DFT results

Crystal  Symmetry  System  Theory  Result
ordered Hf0.5Zr0.5Ir3Ge4  Cm  -  DFT-r2SCAN  theoretical Eg 0.0 eV
ordered In0.5Ga0.5P0.25As0.75  Cmm2  aluminum on the indium site, on 1 of 8 sublattice sites  DFT-r2SCAN  lattice parameter a 8.181 angstrom; cell parameter along the b axis 8.203 angstrom; cell length c 5.837 angstrom; average distance from the impurity site to the 4 nearest atoms 2.448 angstrom; atomic volume change ΔΩ/Ω0 -1.418 %